Calculated properties

r2SCAN+U run on Ca2NiCoO6 (I4/m) finished: permittivity at 633 nm (ε1) = 1.3, permittivity at 633 nm (ε2) = 11
r2SCAN run on tetragonal Pd9SbY2 (No. 123) finished: wavelength (dip in reflectance) = 630 nm, reflectance (dip in reflectance) = 50 %
HSE06 run on triclinic MnN3Sr2 (No. 2) finished: computed band gap = 1.74 eV
HSE06 run on orthorhombic Ca3S7Sn2 (No. 55) finished: computed least direct gap = 1.59 eV, computed band gap with spin-orbit coupling = 1.44 eV, computed least direct gap with spin-orbit coupling = 1.59 eV
r2SCAN+rVV10 run on triclinic C32H28Br2N8O2 (No. 2) finished: electrons per atom (filled shells, N 2p) = 3.3, band centre from the valence band top (filled shells, N 2p) = -4.12 eV, electrons per atom (filled shells, Br 4p) = 5.0, band centre from the valence band top (filled shells, Br 4p) = -2.42 eV
r2SCAN run on tetragonal AgGa12Mg3 (No. 123) finished: colour CIELAB (L*) = 95, colour CIELAB (a*) = 2, colour CIELAB (b*) = 1, colour CIELAB (C*) = 2
r2SCAN run on tetragonal Ge4RhSr2Zn3 (No. 115) finished: permittivity at 633 nm (ε1) = -3.6, permittivity at 633 nm (ε2) = 9.6
r2SCAN run on tetragonal CoGe2PdY (No. 119) finished: quadrupole coupling size (Ge) = 27.7 MHz, highest NQR line (Ge) = 4.61 MHz
r2SCAN run on tetragonal Cu4La (No. 119) finished: elastic constant (C11) = 133 GPa, elastic constant (C12) = 79.2 GPa, elastic constant (C13) = 69.2 GPa, elastic constant (C33) = 147 GPa, elastic constant (C44) = 27.4 GPa, elastic constant (C66) = 33.2 GPa
r2SCAN run on tetragonal AlIrPtTi (No. 119) finished: permittivity at 633 nm (ε1) = 16, permittivity at 633 nm (ε2) = 22
r2SCAN+U run on rhombohedral NpO12Rb2W3 (No. 166) finished: electrons per atom (filled shells, Rb 4p) = 6.0, band centre from the valence band top (filled shells, Rb 4p) = -10.67 eV, electrons per atom (filled shells, Np 6d) = 1.4, band centre from the valence band top (filled shells, Np 6d) = -4.13 eV, electrons per atom (filled shells, Np 5f) = 3.7, band centre from the valence band top (filled shells, Np 5f) = -0.91 eV
r2SCAN+U run on orthorhombic CaMn2O4 (No. 63) finished: mean Bader basin volume (Ca) = 10.6 Å³, mean Bader basin volume (Mn) = 8.0 Å³, mean Bader basin volume (O) = 12.0 Å³
r2SCAN run on tetragonal AuPd3Sr2Zn4 (No. 115) finished: colour CIELAB (L*) = 86, colour CIELAB (a*) = -2, colour CIELAB (b*) = 10, colour CIELAB (C*) = 10
r2SCAN run on tetragonal In2Mg5Rh (No. 139) finished: colour CIELAB (L*) = 87, colour CIELAB (a*) = 2, colour CIELAB (b*) = 1, colour CIELAB (C*) = 2
r2SCAN run on Ag4Au2Sn3 (C2/m) finished: electrons per atom (filled shells, Sn 5p) = 2.9, band centre from the Fermi level (filled shells, Sn 5p) = -3.29 eV
r2SCAN+rVV10 shifted to the HSE06 gap run on monoclinic Cl4Cs2F2Nb (No. 12) finished: refractive index at long wavelengths = 1.68, electronic permittivity = 2.83, refractive index at 589 nm = 1.71, birefringence at long wavelengths = 0.074, birefringence at 589 nm = 0.088, onset of direct absorption at 1 per μm = 3.18 eV
HSE06 run on C12H10ClNO2Ru (P-1) finished: computed least direct gap = 3.58 eV, computed band gap with spin-orbit coupling = 3.48 eV
r2SCAN run on tetragonal AgPtSr4 (No. 123) finished: mean Bader basin volume (Sr) = 25.8 Å³, mean Bader basin volume (Pt) = 56.1 Å³, mean Bader basin volume (Ag) = 58.1 Å³
r2SCAN run on orthorhombic Ca6GaMg5 (No. 71) finished: states at the Fermi level = 0.66 per eV per atom
r2SCAN run on orthorhombic Al3IrSr (No. 74) finished: states at the Fermi level = 0.27 per eV per atom
r2SCAN run on tetragonal Ba2GeIn7 (No. 115) finished: interband ε2 (0.5 eV) = 43, interband ε2 (0.75 eV) = 32, interband ε2 (1 eV) = 28, interband ε2 (1.25 eV) = 29, interband ε2 (1.5 eV) = 27, interband ε2 (2 eV) = 23
r2SCAN+rVV10 run on trigonal Rb2Sb2Se6Sn (No. 147) finished: distance to the next valence band = 0.15 eV
r2SCAN run on tetragonal CuHfPt (No. 107) finished: width of hyperbolic range = 0.00 eV, mean interband ε2 from 800 to 2500 nm = 8.0
r2SCAN run on monoclinic CuGe4Hf4 (No. 12) finished: electrons per atom (filled shells, Ge 4p) = 3.0, band centre from the Fermi level (filled shells, Ge 4p) = -3.87 eV